DFT results

monoclinic ZrO2 (P21/c), Ca on Zr's site next to N on O's site; r²SCAN; lowest energy found relative to the nearest pair (charge -3, 4.63 Å apart) -0.33 eV; lowest energy found relative to the nearest pair (charge -3, 4.94 Å apart) -0.39 eV